First-principles data

orthorhombic SiS2, at T = 300 K by r2SCAN+rVV10 → median velocity of phonons carrying heat along the worst-conducting direction 1.4 km s⁻¹, median lifetime of heat-carrying phonons along the direction of lowest thermal conductivity 4.9 ps